Computed values

compound	space group	case	method	remark	result
titanium orthosilicate (TiSiO4)	P-6m2	+3% uniaxial deformation along [1-100], cell otherwise fixed	PET-OMAD-S (machine-learned potential)	-	energy relative to the unstrained cell 8.563 meV/atom; uniaxial stress, positive in tension 4.416 GPa
As2 O1 Sr4	I4/mmm	+3% uniaxial strain parallel to [110]	PET-OMAD-S (machine-learned potential)	-	energy relative to the unstrained cell 5.865 meV/atom; uniaxial stress, positive in tension 2.309 GPa
lithium niobium bismuth oxide (Li2NbBiO6)	R-3	biaxially strained by +2.4% in the (0001) plane	DFT-PBEsol	-	energy relative to the unstrained cell 7.130 meV/atom; mean in-plane stress, positive in tension 4.391 GPa
lithium fluoride (Li2F)	P-3m1	-0.8% uniaxial strain parallel to [11-20]	DFT-PBE	-	energy relative to the unstrained cell 0.156 meV/atom; uniaxial stress, positive in tension -0.540 GPa
PdNi3GeSi3	Pm	-1.5% biaxial strain in the (100) plane	DFT-PBE	doubtful	energy relative to the unstrained cell 4.247 meV/atom
RbLuSe2	R-3m	+3% uniaxial strain along [0001]	SevenNet-0+D3(BJ) (machine-learned potential)	-	energy relative to the unstrained cell 4.842 meV/atom; uniaxial stress, positive in tension 1.792 GPa
zinc telluride (ZnTe)	F-43m	(001) plane strained biaxially by +2%, remaining dimensions unchanged	DFT-PBE	-	energy relative to the unstrained cell 6.308 meV/atom; mean in-plane stress, positive in tension 1.753 GPa
Cd1 Hg1 S1 Se1	R3m	biaxially strained by -4.5% in the (0001) plane	vdW-DF-cx	-	energy relative to the unstrained cell 27.16 meV/atom; mean in-plane stress, positive in tension -3.518 GPa
BiPF10	P-1	+3% biaxial strain in the (010) plane	PBE+D3(BJ)	-	energy relative to the unstrained cell 0.965 meV/atom; mean in-plane stress, positive in tension 0.390 GPa
InB3P4	P-43m	+2.4% uniaxial strain along [111]	GFN1-xTB (tight binding)	-	energy relative to the unstrained cell 3.834 meV/atom; uniaxial stress, positive in tension 3.279 GPa
intermetallic CoNi3Al4	P4/mmm	biaxially strained by -1.5% in the (001) plane	EAM (force field)	-	energy relative to the unstrained cell -0.651 meV/atom; mean in-plane stress, positive in tension 1.768 GPa
ScInN2	R-3m	-2% biaxial strain in the (0001) plane	DFT-PBEsol	-	energy relative to the unstrained cell 14.04 meV/atom; mean in-plane stress, positive in tension -9.511 GPa